H/GaAs(110) with 1.5 H atoms nm⁻² adsorbed on the originally clean surface, reaction 1/2 H2(g) → H(surface), A = 1.35 nm² per surface cell; HSE06//r2SCAN+rVV10 (remark: r2SCAN+rVV10 missed its lab check on metals); avg. reaction energy, zero to current coverage -0.06 eV